polar orthorhombic (Pca21) HfO2 with Y on 12.5% of the cation sites and compensating vacancies on 3.12% of the O sites, with the dopants filling adjacent cation planes in turn, normal to the polar phase's b axis (stress-free, Hf28Y4O62 cell, single domain, axis 1 the long one and 3 along the polarization as counted from fluorite) was studied in DFT-HSE06 (remark: not checked against measurements), where its d33 equals -1.2 pm/V, its d31 equals -2.4 pm/V, its d32 equals -1.8 pm/V, its d15 equals -1.9 pm/V, its d24 equals 5.8 pm/V and its piezoelectric strain coefficient d33,f of a laterally clamped film, along c equals -2.40 pm/V.
Within DFT-r2SCAN, polar o-Hf0.5Zr0.5O2 with 6.25% of the cations replaced by Na and 4.69% of the O sites left vacant as compensation (stress-free, one Hf15Zr15Na2O61 SQS, monodomain, 1 = long axis, 3 = polarization direction with fluorite as the nonpolar reference) (remark: not checked against measurements) is found to have a d33 of -0.5 pm/V, a d31 of 6.5 pm/V, a d32 of -6.7 pm/V, a d15 of 5.0 pm/V, a d24 of 12.6 pm/V and a piezoelectric strain coefficient d33,f of a laterally clamped film, along c of -1.07 pm/V.
Mg- and Nb-codoped o-HfO2 (Pca2₁), Mg at 3.12% and Nb at 6.25% of the cation sublattice (stress-free, one Hf29Nb2MgO64 SQS, monodomain, 1 = long axis, 3 = polarization direction with fluorite as the nonpolar reference) was studied in DFT-HSE06 (remark: not checked against measurements), where its d33 equals -1.6 pm/V, its d31 equals -5.3 pm/V, its d32 equals -1.5 pm/V, its d15 equals -4.2 pm/V, its d24 equals 5.9 pm/V and its piezoelectric strain coefficient d33,f of a laterally clamped film, along c equals -3.34 pm/V.
polar orthorhombic (Pca21) Hf0.75Zr0.25O2 with Ti on 3.12% of the cation sites (stress-free, one quasi-random Hf23Zr8TiO64 cell, single domain, axis 1 the long one and 3 along the polarization as counted from fluorite) was studied in r²SCAN+rVV10 (remark: not checked against measurements), where its d33 equals -2.3 pm/V, its d31 equals -3.5 pm/V, its d32 equals -2.2 pm/V, its d15 equals -3.5 pm/V, its d24 equals 7.1 pm/V and its piezoelectric strain coefficient d33,f of a laterally clamped film, along c equals -3.95 pm/V.
Al- and V-codoped o-ZrO2 (Pca2₁), Al at 3.12% and V at 3.12% of the cation sublattice (stress-free, one Zr30AlVO64 SQS, monodomain, 1 = long axis, 3 = polarization direction with fluorite as the nonpolar reference) was studied in DFT-PBEsol (remark: not checked against measurements), where its d33 equals -2.1 pm/V, its d31 equals -6.1 pm/V, its d32 equals -2.8 pm/V, its d15 equals -7.1 pm/V, its d24 equals 14.6 pm/V and its piezoelectric strain coefficient d33,f of a laterally clamped film, along c equals -4.74 pm/V.
Within r²SCAN+rVV10, wurtzite GaN co-doped with Ca (25% of cation sites) and Nb (12.5% of cation sites) (σ = 0, monodomain, single SQS configuration, Ga30Ca12Nb6N48) (remark: this method missed its lab check; functionals disagree widely) is found to have a d33 of 6.5 pm/V and a piezoelectric strain coefficient d33,f of a laterally clamped film, along c of 1.75 pm/V.
Pca2₁ ZrO2 with 6.25% Sc on cation sites and 3.12% Cl on anion sites (stress-free, one Zr30Sc2O62Cl2 SQS, monodomain, 1 = long axis, 3 = polarization direction with fluorite as the nonpolar reference) was studied in DFT-r2SCAN (remark: not checked against measurements), where its d33 equals -3.0 pm/V, its d31 equals -4.9 pm/V, its d32 equals -3.2 pm/V, its d15 equals -5.1 pm/V, its d24 equals 8.1 pm/V and its piezoelectric strain coefficient d33,f of a laterally clamped film, along c equals -5.16 pm/V.
polar orthorhombic (Pca21) HfO2 with Mg on 6.25% of the cation sites and Mo on 6.25% of the cation sites (stress-free, one quasi-random Hf28Mg2Mo2O64 cell, single domain, axis 1 the long one and 3 along the polarization as counted from fluorite) was studied in DFT-HSE06 (remark: not checked against measurements), where its d33 equals -2.4 pm/V, its d31 equals -11.6 pm/V, its d32 equals -1.4 pm/V, its d15 equals -7.7 pm/V, its d24 equals 6.0 pm/V and its piezoelectric strain coefficient d33,f of a laterally clamped film, along c equals -4.64 pm/V.
Within DFT-HSE06, polar orthorhombic (Pca21) Hf0.5Zr0.5O2 with Ag on 6.25% of the cation sites and compensating vacancies on 4.69% of the O sites (stress-free, one quasi-random Hf15Zr15Ag2O61 cell, single domain, axis 1 the long one and 3 along the polarization as counted from fluorite) (remark: not checked against measurements; functionals disagree widely) is found to have a d33 of -0.2 pm/V and a piezoelectric strain coefficient d33,f of a laterally clamped film, along c of -0.62 pm/V.
Within DFT-PBEsol, Si- and Sn-codoped o-HfO2 (Pca2₁), Si at 6.25% and Sn at 6.25% of the cation sublattice (stress-free, one Hf28Si2Sn2O64 SQS, monodomain, 1 = long axis, 3 = polarization direction with fluorite as the nonpolar reference) (remark: not checked against measurements; the polar phase is strongly distorted; uncertain, as one strain is very soft) is found to have a d33 of -10.7 pm/V, a d31 of -21.7 pm/V, a d32 of 3.2 pm/V, a d15 of -37.2 pm/V and a d24 of 18.8 pm/V.
Ca- and Mo-codoped o-ZrO2 (Pca2₁), Ca at 6.25% and Mo at 6.25% of the cation sublattice (stress-free, one Zr28Ca2Mo2O64 SQS, monodomain, 1 = long axis, 3 = polarization direction with fluorite as the nonpolar reference) was studied in DFT (LDA) (remark: not checked against measurements; uncertain, as one strain is very soft), where its d33 equals -4.1 pm/V, its d31 equals -1.9 pm/V, its d32 equals -2.9 pm/V, its d15 equals -2.2 pm/V and its d24 equals 11.0 pm/V.
Within DFT-PBEsol, wurtzite GaN with Be on 25% of the cation sites and Ge on 25% of the cation sites (stress-free, one quasi-random Ga24Be12Ge12N48 cell, single domain) (remark: the same calculation in r2SCAN+rVV10 missed its lab check) is found to have a d33 of 1.8 pm/V, a d31 of -1.0 pm/V, a d15 of -1.9 pm/V and a piezoelectric strain coefficient d33,f of a laterally clamped film, along c of 1.40 pm/V.
Sc- and Mo-codoped o-HfO2 (Pca2₁), Sc at 12.5% and Mo at 6.25% of the cation sublattice (stress-free, one Hf26Sc4Mo2O64 SQS, monodomain, 1 = long axis, 3 = polarization direction with fluorite as the nonpolar reference) was studied in DFT-r2SCAN (remark: not checked against measurements), where its d33 equals -2.1 pm/V, its d31 equals -7.7 pm/V, its d32 equals -1.9 pm/V, its d15 equals -6.8 pm/V, its d24 equals 6.3 pm/V and its piezoelectric strain coefficient d33,f of a laterally clamped film, along c equals -4.22 pm/V.
polar o-Hf0.5Zr0.5O2 with 18.8% of the cations replaced by Ho and 4.69% of the O sites left vacant as compensation (stress-free, one Hf13Zr13Ho6O61 SQS, monodomain, 1 = long axis, 3 = polarization direction with fluorite as the nonpolar reference) was studied in DFT-r2SCAN (remark: not checked against measurements; the polar phase is strongly distorted; a more distorted form of the stress-free polar phase is lower; functionals disagree widely), where its d33 equals -0.4 pm/V and its piezoelectric strain coefficient d33,f of a laterally clamped film, along c equals -0.54 pm/V.
ZnO (wurtzite), Zr content 2.08% of cation sites, compensating cation vacancies 2.08% of cation sites (σ = 0, monodomain, single SQS configuration, Zn46ZrO48) was studied in DFT-HSE06 (remark: the same calculation in r2SCAN+rVV10 missed its lab check), where its d33 equals 11.1 pm/V, its d31 equals -5.2 pm/V, its d15 equals -9.4 pm/V and its piezoelectric strain coefficient d33,f of a laterally clamped film, along c equals 5.93 pm/V.
Si- and Ce-codoped o-Hf0.5Zr0.5O2 (Pca2₁), Si at 3.12% and Ce at 3.12% of the cation sublattice (stress-free, one Hf15Zr15SiCeO64 SQS, monodomain, 1 = long axis, 3 = polarization direction with fluorite as the nonpolar reference) was studied in DFT (LDA) (remark: not checked against measurements), where its d33 equals -3.0 pm/V, its d31 equals -0.8 pm/V, its d32 equals -2.5 pm/V, its d15 equals -0.8 pm/V, its d24 equals 9.1 pm/V and its piezoelectric strain coefficient d33,f of a laterally clamped film, along c equals -4.21 pm/V.